DFT results

Q: What does r2SCAN+rVV10 give for orthorhombic barium gold antimonide Ba$_{3}$Au$_{4}$Sb$_{4}$ (Immm)?
A: The modulus of rigidity (G) is 29 GPa and the Young's modulus of elasticity is 74 GPa.